crystal; theory; remark; result
amorphous 69SnO2-16WO3-15ZnO (mol%); r2SCAN+rVV10; "a learned potential made the glass; this method failed its lab check; its conductivities tend to be low"; "κAF at 100 K 0.386 W m⁻¹ K⁻¹; κAF at 150 K 0.507 W m⁻¹ K⁻¹; κAF at 200 K 0.590 W m⁻¹ K⁻¹; κAF at 250 K 0.648 W m⁻¹ K⁻¹; κAF at 400 K 0.741 W m⁻¹ K⁻¹; κAF at 500 K 0.770 W m⁻¹ K⁻¹"
amorphous 53.8In2O3-46.2SiO2 (mol%); r2SCAN+rVV10; "a learned potential made the glass; this method failed its lab check; its conductivities tend to be low"; κAF at 600 K 0.720 W m⁻¹ K⁻¹
amorphous Si67Ti20Li13 oxide; r2SCAN+rVV10; "a learned potential made the glass; this method failed its lab check; its conductivities tend to be low"; "κAF at 100 K 0.457 W m⁻¹ K⁻¹; κAF at 150 K 0.629 W m⁻¹ K⁻¹; κAF at 200 K 0.748 W m⁻¹ K⁻¹; κAF at 250 K 0.834 W m⁻¹ K⁻¹; κAF at 400 K 0.986 W m⁻¹ K⁻¹; κAF at 500 K 1.04 W m⁻¹ K⁻¹"
a-Si0.93Sr0.07O0.477N0.969; r2SCAN+rVV10; "a learned potential made the glass; this method failed its lab check; its conductivities tend to be low"; "κAF at 100 K 0.425 W m⁻¹ K⁻¹; κAF at 150 K 0.683 W m⁻¹ K⁻¹; κAF at 200 K 0.880 W m⁻¹ K⁻¹; κAF at 250 K 1.03 W m⁻¹ K⁻¹; κAF at 400 K 1.29 W m⁻¹ K⁻¹; κAF at 500 K 1.39 W m⁻¹ K⁻¹"
a-Si83N7H10 (mass density 2.344 g cm⁻³); r2SCAN+rVV10; "a learned potential made the glass; this method failed its lab check; its conductivities tend to be low"; κAF at 600 K 0.751 W m⁻¹ K⁻¹
a-Hf0.54Al0.23Sr0.23O0.662N0.662; r2SCAN+rVV10; "a learned potential made the glass; this method failed its lab check; its conductivities tend to be low"; "κAF at 100 K 0.344 W m⁻¹ K⁻¹; κAF at 150 K 0.451 W m⁻¹ K⁻¹; κAF at 200 K 0.533 W m⁻¹ K⁻¹; κAF at 250 K 0.595 W m⁻¹ K⁻¹; κAF at 400 K 0.699 W m⁻¹ K⁻¹; κAF at 500 K 0.733 W m⁻¹ K⁻¹"
amorphous 53.8In2O3-38.5SnO2-7.7GeO2 (mol%); r2SCAN+rVV10; "a learned potential made the glass; this method failed its lab check; its conductivities tend to be low"; κAF at 600 K 0.855 W m⁻¹ K⁻¹
amorphous 41.8Ta2O5-58.2HfO2 (mol%); r2SCAN+rVV10; "a learned potential made the glass; this method failed its lab check; its conductivities tend to be low"; "κAF at 100 K 0.368 W m⁻¹ K⁻¹; κAF at 150 K 0.495 W m⁻¹ K⁻¹; κAF at 200 K 0.589 W m⁻¹ K⁻¹; κAF at 250 K 0.660 W m⁻¹ K⁻¹; κAF at 400 K 0.780 W m⁻¹ K⁻¹; κAF at 500 K 0.820 W m⁻¹ K⁻¹"